Simulation summary

formula  symmetry  system  method  remark  result  experiment
PdSi  Pmmn  (001) surface, 15.0 Å film  r2SCAN+rVV10  -  electron work function 4.2 eV  -
In$_2$Ni  No. 140  -  PET-OMat-S (machine-learned potential)  -  compression modulus 57 GPa  -
In2PAs  I-42d  -  optB88-vdW  -  calculated band-gap energy 0.0 eV  -
AsGa$_3$P$_2$(100)  No. 119  5.8 Å slab  PBEsol  -  mean nearest-neighbour distance 2.362 Å; slab thickness d between the centres of the outermost atoms 4.487 Å; shortest interatomic distance 2.333 Å  -
HfSnS4  Imma  (110) surface, 10.2 Å film  HSE06@PBE  -  calculated E$_g$^dir 1.981 eV  -
tetragonal Si$_2$W(001)  -  3.9 Å slab  LDA  -  electron work function 4.6 eV  Si2W (I4/mmm): work function = 4.62 eV
RbNiCl3  P63/mmc  -  r2SCAN  -  largest on-site spin moment 1.597 Bohr magnetons  ordered moment = 1.5 μB (hexagonal, for Ni, 4.2 K)
SnO  -  As substituting for O in a sheet, 25% As  LDA  doubtful  electron work function 4.0 eV  -
GeO$_4$Sn  No. 30  neutral Ge antisite on the Sn site, pure-element reservoirs, 24-atom supercell  PBEsol  -  E$_f$ 0.2 eV  -
IOY  No. 129  two-dimensional crystal, number of layers: 2  PBE+D3(BJ)  -  mean nearest-neighbour distance 2.614 Å; distance between the outermost atomic planes 15.13 Å; avg. interlayer spacing 9.132 Å  -
rocksalt CSc(001)  -  13.9 Å slab  rVV10  -  surface energy 1.5 J/m2  -
AlN$_3$Sc$_2$  No. 11  -  LDA  -  cell volume per atom 10 Å3/atom  -